Calculated properties

Task: estimate the HSE06 result for Re on As's site in As2Se3 (space group C2/m) (on the 4i site with 6 Se neighbours at a mean 2.68 Å) (remark: this charge state isn't settled).
Answer: distance between Re and its nearest neighbor Se in the +4 charge state 2.30 Å, Re off-site displacement, q = +4 0.10 Å, distance between Re and its nearest neighbor Se in the +2 charge state 2.43 Å, Re off-site displacement, q = +2 0.11 Å, distance between Re and its nearest neighbor Se in the +1 charge state 2.49 Å and Re off-site displacement, q = +1 0.15 Å

Q: What does r2SCAN give for a substitutional Re impurity at the Zn site (ReZn) in ordered Mg$_{0.25}$Zn$_{0.75}$Se (space group #215) (an ordered alloy) (remark: this charge state isn't settled)?
A: The distance between Re and its nearest neighbor Se in the +1 charge state is 2.44 Å and the Re off-site displacement, q = +1 is 0.01 Å.